Computed values

clean (110) facet of W, (cyclopentadienyl)tris(dimethylamido)hafnium adsorbed on a full inhibitor layer of acetic acid (bound by AcOH → C2H3O2* + ½ H2; 7.4 per nm²), at a gas pressure of 10 Pa, in a 1.48 nm² simulation cell; transition-state theory on r2SCAN+rVV10 (remark: not checked against measurements; with estimated vibrations); base-10 logarithm of the equilibrium fractional coverage of the intact adsorbate at 250 °C, without reactions: -10.2
hydroxylated m-ZrO₂(1̄11) with 4.5 × 10¹⁴ bridging OH/cm², tricarbonyl(trimethylenemethane)ruthenium adsorbed on a full inhibitor layer of butanethiol (bound by BuSH + OH* → C4H9S* + H2O; 3.0 per nm²), at a gas pressure of 10 Pa, in a 1.33 nm² simulation cell; transition-state theory on ωB97M-V//r2SCAN+rVV10 (remark: not checked against measurements; with estimated vibrations); base-10 logarithm of the equilibrium fractional coverage of the intact adsorbate at 250 °C, without reactions: -4.7
amorphous Al2O3 with 7.2 OH per nm², MoOCl4 adsorbed on a full inhibitor layer of aniline (bound by aniline + OH* → C6H6N* + H2O; 4.5 per nm²), less one molecule per cell,, 1.11 nm² cell, gas at 10 Pa; transition-state theory on HSE06-D3(BJ)//r2SCAN+rVV10 (remark: not checked against measurements; one patch of a glass that a learned potential made; the slab has a lower form; with estimated vibrations); base-10 logarithm of the equilibrium fractional coverage of the intact adsorbate at 400 °C, without reactions: -3.0
a-SiO₂ with a surface OH coverage of 4.1 per nm², (tert-butyl)phosphine adsorbed, at a gas pressure of 10 Pa, in a 1.45 nm² simulation cell; transition-state theory on optB88-vdW//r2SCAN+rVV10 (remark: not checked against measurements; one patch of a glass that a learned potential made; the slab has a lower form); base-10 logarithm of the equilibrium fractional coverage of the intact adsorbate at 250 °C, without reactions: -3.5